Simulation summary

At the DFT (PBEsol) level, KAu2PO4 in I-42m shows a heat of formation of -1.16 eV atom⁻¹.
At the PET-OMat-S (machine-learned potential) level, Cu₂CrSnSe₄ in I4̄2m shows an atomic volume of 24.0 Å³ per atom.